Simulation summary

Within r2SCAN meta-GGA, ScFeC2 (P4/nmm, tetragonal) is found to have a volume of 10 Å³/atom.
Within r2SCAN meta-GGA, L12 Co3Pt is found to have a formation energy of -0.1 eV/atom.